DFT results

- an O vacancy in amorphous InGaZnO4 (cooled at 3 K/ps), 168-atom sample no. 6, Fermi level at the conduction band minimum, against ½O2: DFT (r2SCAN) (remark: a learned potential made the glass; not checked against measurements) formation plus migration energy for long-range diffusion, from the lowest-energy site, charge state +2 3.36 eV